formula  symmetry  theory  result
PtPdLiGa  P4mm  RPA@r²SCAN  formation enthalpy -0.63 eV per atom
NaAlS2  R-3m  WC  effective mass of electrons 0.22 m_0